Calculated properties

trigonal Al₂Co₂Si (space group #164), (0001) surface plane, no spin / r2SCAN / work function: 4.42 eV
SnTa2O6 (space group C2/c) / r2SCAN / electronic permittivity by r2SCAN: 5.58
orthorhombic HgMg₂Se₃ (space group #36) / the study of doping limits (r2SCAN, against HSE06's band edges) / p-type doping limit above the valence-band top: 0.37 eV / n-type doping limit below the conduction-band bottom: -0.06 eV / lower doping limit: -0.06 eV
rhombohedral Th₃CeO₈ (space group #166) / r2SCAN / depth of the self-trapped hole's level: 1.33 eV / hole self-trapping energy: 0.36 eV / depth of the level of a hole self-trapped on O: 1.33 eV